Calculated properties

Crystal	Symmetry	Method	Result
C<sub>9</sub>H<sub>8</sub>O	P2<sub>1</sub>/c	r2SCAN+rVV10	nearest neighbours (C–H) 1.08 Å; nearest neighbours (C–O) 1.22 Å; nearest neighbours (C–C) 1.35 Å
Cs<sub>2</sub>KRhI<sub>6</sub>	Fm-3m	r2SCAN+rVV10	mean electron effective mass 0.59 electron masses
GeI<sub>3</sub>Br	Pmn2<sub>1</sub>	r2SCAN+rVV10	mean Bader basin volume (Ge) 15.9 Å³; mean Bader basin volume (I) 49.6 Å³; mean Bader basin volume (Br) 41.1 Å³
Ce<sub>3</sub>MnBi<sub>5</sub>	P6<sub>3</sub>/mcm	r2SCAN+rVV10	density 9.78 g/cm³
LaIr<sub>3</sub>Si<sub>2</sub>	P6/mmm	r2SCAN	nearest neighbours (Ir–Si) 2.45 Å; nearest neighbours (La–Si) 3.25 Å
Ca2TaIr4Si3	P-4m2	r2SCAN	elastic constant (C11) 216 GPa; elastic constant (C12) 151 GPa; elastic constant (C13) 117 GPa; elastic constant (C33) 248 GPa; elastic constant (C44) 65.5 GPa; elastic constant (C66) 99.3 GPa
ZrCo<sub>5</sub>Zn<sub>7</sub>	Imm2	r2SCAN	states at the Fermi level per eV per atom of its element (Zr 4d) 0.89; states at the Fermi level per eV per atom of its element (Co 3d) 0.66; states at the Fermi level per eV per atom of its element (Zn 3d) 0.011
uranyl selenate	P2<sub>1</sub>/c	r2SCAN	mean Bader charge (U) 3.15 e; mean Bader charge (Se) 3.07 e; mean Bader charge (O) -1.04 e
Sc<sub>2</sub>HfNb<sub>3</sub>N<sub>6</sub>	C2/m	r2SCAN	resistivity times mean free path along worst axis 24.6 ×10⁻¹⁶ Ω m²
Pt8Ga3Ge	Pm	r2SCAN	plasma frequency 3.15 eV; rms Fermi velocity 4.24 ×10⁵ m/s; resistivity times mean free path 22.6 ×10⁻¹⁶ Ω m²; lowest plasma frequency 2.34 eV; highest plasma frequency 3.89 eV; resistivity times mean free path along best axis 15.8 ×10⁻¹⁶ Ω m²
SnP<sub>2</sub>O<sub>6</sub>F<sub>2</sub>	P-3	r2SCAN+rVV10 shifted to the HSE06 gap	refractive index at long wavelengths 1.56; electronic permittivity 2.43; refractive index at 589 nm 1.57; birefringence at long wavelengths 0.038; birefringence at 589 nm 0.040; Abbe number 78
Mg2Ga2Al3	Cmmm	r2SCAN	quadrupole coupling size (Ga) 17.3 MHz; highest NQR line (Ga) 9.41 MHz